hexagonal CaGaGe (space group P6<sub>3</sub>/mmc), (0001)-oriented surface, Ca termination above Ga and, on the other side, Ga termination above Ge
functional: r2SCAN
mean surface energy: 0.90 J/m²
mean tensile surface stress averaged over directions: 0.7 N/m

La2PBr2 (space group P-3m1)
functional: r2SCAN+rVV10
exfoliation energy: 12.9 meV/Å²
exfoliation energy: 41 meV/atom
layer states at Fermi level: 0.33 per eV per atom
layer work function: 4.26 eV
layer thickness between outermost nuclei: 7.02 Å

4H-SiC, vacancy–titanium complex (V<sub>Si</sub>–Ti<sub>Si</sub>)
functional: r2SCAN
remark: Ti_Si–v_Si(0) can rearrange into a lower defect; Ti_Si–v_Si can rearrange into a lower defect; v_Si can rearrange into a lower defect
binding energy (positive if they attract) (Ti_Si(0) + v_Si(0) → Ti_Si–v_Si(0)): -0.04 eV

monoclinic BiSbTe<sub>3</sub> (space group P2/m), titanium on the bismuth site (Ti<sub>Bi</sub>)
functional: r2SCAN+rVV10 with HSE06 band edges
transition level above valence band (+1/0): 0.30 eV
transition level below conduction band (+1/0): 0.33 eV

YMoC2 (space group Pnma), dilute Se solute
functional: r2SCAN
remark: it replaces C; with a chemical potential of 0.0 eV for the replaced atom
heat of solution from its element: 0.12 eV

alpha-Al<sub>2</sub>O<sub>3</sub>, lithium on the aluminum site (Li<sub>Al</sub>)
functional: r2SCAN
remark: the host may rearrange around Li_Al(+1)
transition level above valence band (+1/0): 0.03 eV

rhombohedral Cd<sub>4</sub>SeS<sub>3</sub> (space group R3m), neodymium on the cadmium site (Nd<sub>Cd</sub>), at (0, 0, 0.5), Wyckoff 3a
functional: r2SCAN+rVV10 with HSE06 band edges
remark: 4f levels left out
transition level above valence band (+1/0): 1.69 eV
transition level below conduction band (+1/0): 0.02 eV

trigonal Ag<sub>2</sub>InGaO<sub>4</sub> (space group P-3m1), (11-20)-oriented surface, Ag<sub>2</sub>InGaO<sub>4</sub> termination above Ag<sub>2</sub>InGaO<sub>4</sub>, from the bulk band edges
functional: HSE06
electron affinity: 4.07 eV

CuBSSe (space group I-42d), random solid solution
functional: r2SCAN
volume: 15.4 Å³ per atom

CuPt-ordered GaAlAs<sub>2</sub>, arsenic on the aluminum site (As<sub>Al</sub>)
functional: r2SCAN with HSE06 band edges
transition level above valence band (+2/+1): 0.54 eV
transition level below conduction band (+2/+1): 1.18 eV
transition level above valence band (+1/0): 0.97 eV
transition level below conduction band (+1/0): 0.74 eV

Si, silicon-vacancy-assisted migration of silicon-site germanium, q = 0
functional: RPA+ on HSE06's orbitals
remark: HSE06's own value at that k-point differs by 0.33 eV from that with the cell's usual sampling, so the defect's levels disperse or its state differs; The program warned of gap_may_close; this method missed its lab check
migration barrier (in all three dimensions): 0.57 eV

monoclinic Bi<sub>4</sub>CoAl<sub>7</sub>O<sub>18</sub> (space group P2), (100)-oriented surface, Bi termination above AlO<sub>2</sub>, from the bulk band edges
functional: r2SCAN+U
ionization potential: 5.14 eV

C14 NbFe<sub>2</sub>, (10-10)-oriented surface, Nb<sub>2</sub>Fe termination above 2 Fe
functional: r2SCAN
work function: 4.20 eV

MnP-type PtGe (space group Pnma), (001)-oriented surface, Ge termination above Pt
functional: r2SCAN
tensile surface stress averaged over directions: 3.2 N/m

BaNi9As5 (space group P63/mmc), dilute Co solute
functional: r2SCAN
remark: it replaces Ni
heat of solution at saturation: 0.14 eV
change of volume: -0.4 Å³ per solute atom
solute moment: 0.9 μB

antimonselite (Sb<sub>2</sub>Se<sub>3</sub>), tellurium on the antimony site (Te<sub>Sb</sub>), 4c site (0.25, 0.25, 0.44), most favorable growth conditions for this defect
functional: r2SCAN+rVV10 with HSE06 band edges
remark: further charges may be stable; The perfect crystal gains by a distortion that a defect or a carrier set off in another calculation, so it is probably unstable at 0 K, and these numbers are for the undistorted form
formation energy with Fermi level at valence band top (charge +1): 0.74 eV
formation energy with Fermi level at valence band top (charge -1): 1.90 eV

monoclinic LuCu<sub>2</sub>O<sub>4</sub> (space group C2/c), (111)-oriented surface, O termination above O and LuO, from the bulk band edges
functional: HSE06
electron affinity: 4.64 eV

monoclinic DyMoO<sub>4</sub>Cl (space group C2/m), hydrogen in an interstitial position (H<sub>i</sub>)
functional: HSE06
remark: 4f levels left out
transition level above valence band (+1/0): 2.57 eV
transition level below conduction band (+1/0): 1.23 eV

orthorhombic GaAl<sub>3</sub>N<sub>4</sub> (space group Pmn2<sub>1</sub>), nitrogen vacancy (V<sub>N</sub>), Wyckoff position 4b at (0.24, 0.66, 0.38), most favourable chemical potential limit for the defect
functional: r2SCAN with HSE06 band edges
formation energy with Fermi level in mid gap: 2.96 eV

baddeleyite-type HfO<sub>2</sub>, tungsten–barium complex (W<sub>Hf</sub>–Ba<sub>Hf</sub>)
functional: r2SCAN
remark: the host may rearrange around Ba_Hf–W_Hf(+3); the host may rearrange around Ba_Hf(+1); a lower state of Ba_Hf(+1) may be missing
binding energy (positive if they attract) (Ba_Hf(+1) + W_Hf(+2) → Ba_Hf–W_Hf(+3)): -0.29 eV

anti-CdI2-type Ta<sub>2</sub>C, dilute niobium on the tantalum site (Nb<sub>Ta</sub>)
functional: r2SCAN
remark: with a chemical potential of -0.64 eV for the replaced atom
heat of solution from its element: -0.47 eV

AuGeAs (space group C2), Te on As's site
functional: DD-RSH-CAM
transition level above valence band (+1/0): 0.26 eV
transition level below conduction band (+1/0): 0.00 eV

BiInS3 (space group P21/m), S on Bi's site, in the growth that favours it most
functional: r2SCAN+rVV10 with HSE06 band edges
formation energy with Fermi level at valence band top (charge +1): 0.16 eV
formation energy with Fermi level at valence band top (charge 0): 0.88 eV
formation energy with Fermi level at valence band top (charge -1): 1.83 eV

Hf3ZrS8 (space group R-3m), Al on Zr's site, in the growth that favours it most
functional: r2SCAN+rVV10 with HSE06 band edges
formation energy with Fermi level at valence band top (charge +1): 1.50 eV
formation energy with Fermi level at valence band top (charge 0): 1.66 eV
formation energy with Fermi level at valence band top (charge -1): 1.85 eV

hexagonal Sr<sub>4</sub>Nb<sub>2</sub>O<sub>9</sub> (space group P6<sub>3</sub>/m), strontium interstitial (Sr<sub>i</sub>)
functional: r2SCAN with HSE06 band edges
remark: further charges may be stable
unpaired electrons (charge +2): 0.00
unpaired electrons (charge +1): 1
unpaired electrons (charge 0): 0.00

rhombohedral SrCaF<sub>4</sub> (space group R-3m), hydrogen in an interstitial position (H<sub>i</sub>)
functional: r2SCAN with HSE06 band edges
transition level above valence band (+1/-1): 5.88 eV
transition level below conduction band (+1/-1): 3.16 eV

tetragonal Hf<sub>4</sub>NiP (space group P4/mcc), (001)-oriented surface, NiP termination above 4 Hf
functional: r2SCAN
work function: 4.31 eV

high-pressure monoclinic NbS<sub>3</sub>, Nb–S antisite pair, charge: 0
functional: r2SCAN+rVV10
remark: ends as another defect, in which an exchanged atom lies far from the site that it was given
energy to exchange two nearby atoms: 3.79 eV

rhombohedral K<sub>2</sub>Sn(NH<sub>2</sub>)<sub>6</sub> (space group R-3), barium on the potassium site (Ba<sub>K</sub>), atomic chemical potentials pinned by the products of host decomposition
functional: r2SCAN with HSE06 band edges
remark: further charges may be stable
formation energy with Fermi level in mid gap: -0.37 eV

orthorhombic CdZn<sub>4</sub>Te<sub>4</sub>Se (space group Imm2), cadmium vacancy (V<sub>Cd</sub>)
functional: r2SCAN+rVV10 with HSE06 band edges
remark: further charges may be stable
unpaired electrons (charge -1): 1
unpaired electrons (charge -2): 0.00

rhombohedral CdAl<sub>4</sub>Sb<sub>4</sub>S (space group R3m), oxygen on the antimony site (O<sub>Sb</sub>), at (0, 0, 0.95), Wyckoff 3a
functional: r2SCAN+rVV10 with HSE06 band edges
zero phonon line (hole capture at charge 0): 0.78 eV
relaxation energy (hole capture at charge 0): 0.61 eV
mean phonon energy (hole capture at charge 0): 22 meV
lower bound on the Huang Rhys factor (hole capture at charge 0): 28.0
classical barrier to nonradiative capture (hole capture at charge 0): 0.01 eV

low-temperature 4H-SrMnO<sub>3</sub>, (001)-oriented surface, a half-occupied layer of SrO termination above O and Mn
functional: r2SCAN+U
moment within spheres of topmost atoms (Mn): 2.32 μB